InLuBa2Se5 (No. 36) by r²SCAN+rVV10 => K/G 1.74, longitudinal speed of sound 3.47 km/s, shear sound velocity 1.98 km/s, mean sound velocity vm 2.20 km/s, characteristic Debye temperature Θ 213 K, minimum lattice thermal conductivity 0.44 W/(m·K)
ZnIr5Ru4 (No. 123) by DFT-r2SCAN (remark: metallic, and in good metals electrons carry most of the heat) => K/G 1.68, longitudinal speed of sound 5.73 km/s, shear sound velocity 3.30 km/s, mean sound velocity vm 3.67 km/s, characteristic Debye temperature Θ 454 K, minimum lattice thermal conductivity 1.2 W/(m·K)